Simulation summary

We ran r2SCAN+rVV10 on (Be_Sr)_1 in wurtzite SrO, 16-f.u. cell (P1, fully optimized at zero pressure) (remark: not checked against measurements; the wurtzite cell's phonons weren't tested) and found that its mean bond distance around Sr is 2.476 Å, its Sr-site ECoN is 4.7, its mean bond distance around Be is 1.614 Å and its Be-site ECoN is 3. When a (110) SrTiO3/CaTiO3 perovskite SL (2 + 2 cation planes per period, cell relaxed to zero stress, P-1) is calculated with r2SCAN+rVV10 (remark: not checked against measurements), the mean bond distance around Sr is 2.668 Å, the shortest bond distance involving strontium is 2.476 Å, the Sr-site ECoN is 10.2, the maximum displacement of strontium atoms from their ideal sites is 0.08 Å, the mean bond distance around Ca is 2.535 Å and the shortest bond distance involving calcium is 2.362 Å.